Computed values

Within HSE06-D3(BJ)//r2SCAN+rVV10 with a ωB97M-V cluster correction, the reaction O-BMe2* + NH3 → O-BMe(NH2)* + CH4 (co-reactant's ligand exchange; following O-H* + BMe3 → O-BMe2* + CH4; the grafted B is bonded to one O of the surface) on α-cristobalite SiO₂(101) with a single-silanol density of 4.9 nm⁻² (1.63 nm² cell) (remark: r2SCAN+rVV10 missed its lab check on barriers) is found to have an activation barrier (from the adsorbed state) of 1.77 eV, a transition-state energy (relative to the separated reactants) of 0.80 eV and a reverse barrier (from the adsorbed products) of 2.26 eV.